{"formula": "HgB4O7", "sg": "Pmn21", "case": "Si substituting for B (site 2 of 2), 1 in 16", "xc": "r2SCAN+SOC", "substitution energy [eV]": 0.14}